Calculated properties

orthorhombic CdZnMg₅Se₇ [#44]
functional: DFT-PBEsol
mixing energy relative to Mg₅Zn₂Se₇ and Mg₅Cd₂Se₇ in the Immm structure: -0.291 meV per atom